r2SCAN-D4//ωB97X-D3(BJ) run on gas-phase electron-impact dissociative ionization Sb(CF₃)Cl₂ + e⁻ → Cl⁺ + Sb(CF₃)Cl + 2e⁻ (remark: not checked against measurements) finished: thermochemical threshold energy at 0 K = 16.39 eV
B2GP-PLYP-D3(BJ)//ωB97X-D3(BJ) run on the gas-phase dissociative ionization e⁻ + Co(MeCp) → Co⁺ + MeCp + 2 e⁻ (remark: not checked against measurements) finished: thermochemical threshold energy at 0 K = 10.26 eV